According to B3LYP-D4/C-PCM with no outer waters, the aqueous [Ce(NH2O)(H2O)6]²⁺ ion (distorted dodecahedral, doublet, ligand bound by 1 O on N and 1 amine N; ligand, in any protonation state: hydroxylamine) has a bond length from Ce to the ligand's O on N of 2.271 Å, a Ce–N(amine) distance of 2.515 Å, a shortest Ce–O(aqua) bond length of 2.588 Å and a length of the longest cerium–water bond of 2.630 Å.